First-principles data

Task: estimate the DFT (PBE) result for ordered Al₀.₅In₀.₅ in P4/mmm, #123 (+4.5% uniaxial strain parallel to [001]) (remark: doubtful).
Answer: avg. Fermi velocity vF 13.58 10⁵ m/s and E(ε) − E(0) 6.841 meV per atom